Computed values

Crystal; System; Functional; Remark; Harmonic vibrational wavenumber ν̃ [1/cm]
OH-terminated α-cristobalite SiO2(101) with 4.9 single Si-OH groups per nm²; band of the torsion of OH bonded to Hf (one mode per cell) at the reacting site after the step Hf-O-H* + Ti(OMe)4 → Hf-O-Ti(OMe)3* + MeOH (earlier: HfCl4 binds at O-H and loses Cl as HCl, then H2O replaces the grafted group's Cl with OH, releasing HCl (three times)), lateral cell size 1.6 nm²; r2SCAN+rVV10; "such values missed their lab check in r2SCAN+rVV10; the product may have lower forms; less sure, as it couples to atoms that were held"; 369